First-principles data

- K2Na2Sb2F10·3H2O (#63): r2SCAN shifted to the HSE06 gap RI (long-wavelength limit) 1.52, electronic dielectric constant 2.31, real refractive index (589 nm) 1.54, long-wavelength refractive-index anisotropy 0.035, 589 nm birefringence 0.036, constringence 45
- CdTiTeO6 (#163): r2SCAN shifted to the HSE06 gap RI (long-wavelength limit) 2.04, electronic dielectric constant 4.17, real refractive index (589 nm) 2.10, long-wavelength refractive-index anisotropy 0.135, 589 nm birefringence 0.148, constringence 27
- Tl3Pm2TmSe6 (#12): r2SCAN+rVV10 shifted to the HSE06 gap RI (long-wavelength limit) 2.74, electronic dielectric constant 7.53, real refractive index (589 nm) 3.02, long-wavelength refractive-index anisotropy 0.068, 589 nm birefringence 0.088, threshold energy for direct absorption of 1 per micrometer 2.71 eV
- C19H13CoNO5 (#15): r2SCAN+rVV10 shifted to the HSE06 gap RI (long-wavelength limit) 1.85, electronic dielectric constant 3.42, real refractive index (589 nm) 1.92, long-wavelength refractive-index anisotropy 0.417, 589 nm birefringence 0.504, constringence 15
- Cs3Tl3VBr8 (#166): r2SCAN+U+rVV10 shifted to the HSE06 gap RI (long-wavelength limit) 1.81, electronic dielectric constant 3.28, real refractive index (589 nm) 1.86, long-wavelength refractive-index anisotropy 0.006, 589 nm birefringence 0.009, constringence 24
- C14H18Cl2N2Pd (#2): r2SCAN+rVV10 shifted to the HSE06 gap RI (long-wavelength limit) 1.77, electronic dielectric constant 3.15, real refractive index (589 nm) 1.81, long-wavelength refractive-index anisotropy 0.191, 589 nm birefringence 0.208, constringence 29
- BaLaCuS3 (#62): r2SCAN shifted to the HSE06 gap RI (long-wavelength limit) 2.51, electronic dielectric constant 6.31, real refractive index (589 nm) 2.76, long-wavelength refractive-index anisotropy 0.026, 589 nm birefringence 0.090, threshold energy for direct absorption of 1 per micrometer 2.12 eV
- C8H30N4O24Sc2 (P-1): r2SCAN+rVV10 shifted to the HSE06 gap RI (long-wavelength limit) 1.57, electronic dielectric constant 2.46, real refractive index (589 nm) 1.58, long-wavelength refractive-index anisotropy 0.166, 589 nm birefringence 0.177, constringence 51
- KClF6 (#148): r2SCAN shifted to the HSE06 gap RI (long-wavelength limit) 1.81, electronic dielectric constant 3.27, real refractive index (589 nm) 1.88, long-wavelength refractive-index anisotropy 0.021, 589 nm birefringence 0.019, constringence 16
- samsonite (Ag4MnSb2S6): r2SCAN shifted to the HSE06 gap RI (long-wavelength limit) 2.84, electronic dielectric constant 8.09, real refractive index (589 nm) 3.21, long-wavelength refractive-index anisotropy 0.044, 589 nm birefringence 0.049, threshold energy for direct absorption of 1 per micrometer 2.28 eV
- C3H10CdNO7P (Cc): r2SCAN+rVV10 shifted to the HSE06 gap RI (long-wavelength limit) 1.63, electronic dielectric constant 2.64, real refractive index (589 nm) 1.64, long-wavelength refractive-index anisotropy 0.037, 589 nm birefringence 0.040, constringence 65
- C8H12HgN2S2 (C2/c): r2SCAN+rVV10 shifted to the HSE06 gap RI (long-wavelength limit) 1.99, electronic dielectric constant 3.95, real refractive index (589 nm) 2.10, long-wavelength refractive-index anisotropy 0.257, 589 nm birefringence 0.395, constringence 9.7
- LiPmGeO4 (#60): r2SCAN shifted to the HSE06 gap RI (long-wavelength limit) 1.86, electronic dielectric constant 3.47, real refractive index (589 nm) 1.89, long-wavelength refractive-index anisotropy 0.007, 589 nm birefringence 0.008, constringence 51
- LiLa2CuO2Te2 (#115): r2SCAN shifted to the HSE06 gap RI (long-wavelength limit) 2.55, electronic dielectric constant 6.49, real refractive index (589 nm) 2.73, long-wavelength refractive-index anisotropy 0.053, 589 nm birefringence 0.078, threshold energy for direct absorption of 1 per micrometer 2.81 eV
- C2H6ClN5O4 (#2): r2SCAN+rVV10 shifted to the HSE06 gap RI (long-wavelength limit) 1.65, electronic dielectric constant 2.73, real refractive index (589 nm) 1.67, long-wavelength refractive-index anisotropy 0.233, 589 nm birefringence 0.248, constringence 47
- C15H19NO2 (#2): r2SCAN+rVV10 shifted to the HSE06 gap RI (long-wavelength limit) 1.67, electronic dielectric constant 2.80, real refractive index (589 nm) 1.69, long-wavelength refractive-index anisotropy 0.096, 589 nm birefringence 0.106, constringence 53
- Hg3SbI3 (#6): r2SCAN+rVV10 shifted to the HSE06 gap RI (long-wavelength limit) 2.90, electronic dielectric constant 8.43, real refractive index (589 nm) 3.05, long-wavelength refractive-index anisotropy 0.382, 589 nm birefringence 0.531, threshold energy for direct absorption of 1 per micrometer 1.08 eV
- Li3Ni3O3F5 (#8): r2SCAN+U shifted to the HSE06 gap RI (long-wavelength limit) 1.93, electronic dielectric constant 3.74, real refractive index (589 nm) 2.25, long-wavelength refractive-index anisotropy 0.508, 589 nm birefringence 0.962, threshold energy for direct absorption of 1 per micrometer 2.26 eV
- C4H6N4O3S2 (#2): r2SCAN+rVV10 shifted to the HSE06 gap RI (long-wavelength limit) 1.79, electronic dielectric constant 3.22, real refractive index (589 nm) 1.84, long-wavelength refractive-index anisotropy 0.362, 589 nm birefringence 0.407, constringence 26
- NaZn2AlTe4 (#121): r2SCAN+rVV10 shifted to the HSE06 gap RI (long-wavelength limit) 2.54, electronic dielectric constant 6.47, real refractive index (589 nm) 2.81, long-wavelength refractive-index anisotropy 0.009, 589 nm birefringence 0.029, threshold energy for direct absorption of 1 per micrometer 2.30 eV
- Rb2HoBiSe4 (#10): r2SCAN+rVV10 shifted to the HSE06 gap RI (long-wavelength limit) 2.58, electronic dielectric constant 6.67, real refractive index (589 nm) 2.85, long-wavelength refractive-index anisotropy 0.220, 589 nm birefringence 0.341, threshold energy for direct absorption of 1 per micrometer 2.73 eV
- Sr2RhH7 (#15): r2SCAN shifted to the HSE06 gap RI (long-wavelength limit) 2.02, electronic dielectric constant 4.07, real refractive index (589 nm) 2.09, long-wavelength refractive-index anisotropy 0.012, 589 nm birefringence 0.016, constringence 20
- RaZrN2 (#129): r2SCAN shifted to the HSE06 gap RI (long-wavelength limit) 2.53, electronic dielectric constant 6.42, real refractive index (589 nm) 2.85, long-wavelength refractive-index anisotropy 0.111, 589 nm birefringence 0.100, threshold energy for direct absorption of 1 per micrometer 2.04 eV
- (C6H4O2)(C6I2F4) (#2): r2SCAN+rVV10 shifted to the HSE06 gap RI (long-wavelength limit) 1.89, electronic dielectric constant 3.57, real refractive index (589 nm) 2.25, long-wavelength refractive-index anisotropy 0.570, 589 nm birefringence 1.144, threshold energy for direct absorption of 1 per micrometer 2.08 eV
- NaBi3O2(AsO4)2 (#1): r2SCAN shifted to the HSE06 gap + SOC RI (long-wavelength limit) 2.06, electronic dielectric constant 4.26, real refractive index (589 nm) 2.13, long-wavelength refractive-index anisotropy 0.088, 589 nm birefringence 0.103, constringence 21
- lacunar spinel GaMo4S8 (#216): r2SCAN shifted to the HSE06 gap RI (long-wavelength limit) 3.34, electronic dielectric constant 11.2, real refractive index (589 nm) 3.61, threshold energy for direct absorption of 1 per micrometer 1.10 eV, computed absorption onset energy minus bandgap 0.10 eV, threshold energy for direct absorption of 10 per micrometer 1.35 eV
- Ba2SnTe2S2 (#11): r2SCAN+rVV10 shifted to the HSE06 gap RI (long-wavelength limit) 2.53, electronic dielectric constant 6.38, real refractive index (589 nm) 2.85, long-wavelength refractive-index anisotropy 0.331, 589 nm birefringence 0.709, threshold energy for direct absorption of 1 per micrometer 2.16 eV
- Cs2VCl3F (#71): r2SCAN+U+rVV10 shifted to the HSE06 gap RI (long-wavelength limit) 1.68, electronic dielectric constant 2.83, real refractive index (589 nm) 1.70, long-wavelength refractive-index anisotropy 0.048, 589 nm birefringence 0.053, constringence 50
- TlCuInF6 (#74): r2SCAN shifted to the HSE06 gap RI (long-wavelength limit) 1.52, electronic dielectric constant 2.31, real refractive index (589 nm) 1.53, long-wavelength refractive-index anisotropy 0.039, 589 nm birefringence 0.042, constringence 53
- Ba3Sb2S7 (#15): r2SCAN+rVV10 shifted to the HSE06 gap RI (long-wavelength limit) 2.37, electronic dielectric constant 5.61, real refractive index (589 nm) 2.52, long-wavelength refractive-index anisotropy 0.064, 589 nm birefringence 0.081, constringence 9.9
- MnSnO3 (C2/c): r2SCAN+U shifted to the HSE06 gap RI (long-wavelength limit) 1.92, electronic dielectric constant 3.69, real refractive index (589 nm) 1.97, long-wavelength refractive-index anisotropy 0.027, 589 nm birefringence 0.031, threshold energy for direct absorption of 1 per micrometer 3.20 eV
- KNaLaNbO5 (#129): r2SCAN shifted to the HSE06 gap RI (long-wavelength limit) 1.87, electronic dielectric constant 3.51, real refractive index (589 nm) 1.91, long-wavelength refractive-index anisotropy 0.011, 589 nm birefringence 0.015, constringence 37